{"formula": "a-SiO₂ (4.1 OH/nm²)", "case": "RuO4 adsorbed on a full inhibitor layer of 1,2,4-triazole (bound by triazole + OH* → C2H2N3* + H2O; 3.4 per nm²), 1.45 nm² cell", "xc": "HSE06-D3(BJ)//r²SCAN+rVV10", "remark": "not checked against measurements; one patch of a glass that a learned potential made; the slab has a lower form", "molecular adsorption energy, E(surface + molecule) − E(surface) − E(molecule) [eV]": -0.51}